Calculated properties

Q: What does r²SCAN give for triclinic Mn2 S8 Ti1 V1 (No. 2)?
A: The mean density of states in a window of roughly ±0.4 eV centred on E$_{F}$ is 0.268 states/eV per atom, the degree of spin polarisation around E$_{F}$ is 71.51 % and the maximum site-projected spin moment is 3.141 μB.

Task: estimate the DFT-LDA result for the (100) surface of LaCo2Ga5 (Immm) (4.0 Å film).
Answer: mean density of states in a window of roughly ±0.2 eV centred on E$_{F}$ 0.673 states/eV per atom

Q: What does PET-OMAD-S+D3(BJ) (machine-learned potential) give for rhombohedral O11 Ta2 W2 (No. 166)?
A: The elastic constant C$_{44}$ is 20.71 GPa and the Poisson's ratio (Voigt–Reuss–Hill average) is 0.306.

Task: estimate the r²SCAN result for the (001) surface of alpha-Cu3V2O8 (P-1) (18.2 Å film).
Answer: maximum site-projected spin moment 0.694 μB

Task: estimate the rev-vdW-DF2 result for monoclinic In1 Sn1 Sr2(100) (No. 11) (6.2 Å thick layer).
Answer: mean density of states in a window of roughly ±0.2 eV centred on E$_{F}$ 0.598 states/eV per atom

Task: estimate the DFT-LDA result for orthorhombic ordered TiMo$_{0.5}$W$_{0.5}$Ge$_{2}$Si$_{2}$ (No. 21).
Answer: theoretical band gap 0.00 eV

Task: estimate the PET-OMat-S (machine-learned potential) result for rhombohedral Co1 Mo2 Ni1 Si2(11-20) (No. 160) (5.8 Å thick layer).
Answer: surface energy σ 1.78 J/m²

Task: estimate the r2SCAN+SOC result for a substitutional Au impurity at the Mg site ($\mathrm{Au_{Mg}}$) (site 2 of 3) in tetragonal Cu2 La1 Mg6 (No. 123) (on 1 of 24 sublattice sites) (remark: doubtful: it includes the strain energy of another functional's geometry).
Answer: substitution energy -1.23 eV